Simulation summary

compound & space group & case & theory & remark & result \\
\hline
HfCoSi & P4/nmm & - & SevenNet-l3i5 (machine-learned potential) & - & lowest optical-branch frequency at the BZ center (negative for an imaginary mode) 96.03 cm-1 \\
Zn2Ge2P3Sb & C2 & - & PET-OMat-S (machine-learned potential) & - & Debye temperature from elastic wave velocities 349.7 K \\
IrRhPd & P$\bar{3}$m1 & (10$\bar{1}$1) surface plane, d$_{slab}$ = 9.2 Å & r²SCAN+SOC & doubtful: it includes the strain energy of another functional's geometry & E$_{surf}$ 2.2 J/m^2 \\
In$_3$Te & Pnma & (001) surface plane, d$_{slab}$ = 9.7 Å & WC & doubtful & density of states N(E) averaged over approximately E$_F$ ± 0.2 eV 0.396 states/eV per atom \\
BGe$_{11}$N$_{16}$ & P1 & - & GGA-PBEsol & doubtful & maximum atom-resolved spin moment 0.111 Bohr magnetons \\
Co$_2$Cu$_3$Al$_2$ & R3m & - & EAM (force field) & - & B$_0$ 84 GPa \\
Ag$_6$ZnGa$_5$ & C2/m & (010) surface plane, d$_{slab}$ = 4.4 Å & GGA-PBEsol & - & electron work function 4.5 eV \\
ZrCr$_2$Al$_4$ & I4/mmm & - & r²SCAN & - & density of states N(E) averaged over approximately E$_F$ ± 0.2 eV 0.674 states/eV per atom \\